Calculated properties

Calculations on a (100)-oriented film of KLiS (thickness of about 13 Å, with substitution of the outermost K by Cs) with HISS+SOC yield a calculated bandgap energy of 3.48 eV. With MGGAC, we obtain for the YScSb2(100) surface [Pmmn, #59] (film thickness 8.4 Å) an electron work function of 4.18 eV. Calculations on Y2ScN3 [Immm, #71] with OFR2 yield a calculated largest spacing between adjacent energy levels near the Fermi level of 0.241 eV and a calculated electronic gap between occupied and empty levels of 0.241 eV. Calculations on the SrGaAlSe4(101) surface [P4/nbm, #125] (film thickness 7.2 Å) with PBEsol+D3 yield an ionization potential (IP) of 5.54 eV.